Ca₅Ir₃S₁₂ in #189, +1.6% uniaxial strain along [1-100] by r²SCAN+D3(BJ)-ATM => cell volume per atom 20.0 A^3/atom